First-principles data

| compound | space group | functional | remark | E_form [eV/atom] |
|---|---|---|---|---|
| cubic Rh6Al2B | Fm-3m | SCAN+rVV10 | doubtful: it includes the strain energy of another functional's geometry | -0.61 |